DFT (r2SCAN) run on Co2Ni5In (space group I4/mmm) finished: heat of formation = 0.00 eV per atom
r²SCAN+D4 run on trigonal Bi3Pt2La5Sb2 (space group P-3m1, no. 164) finished: heat of formation = -1.32 eV per atom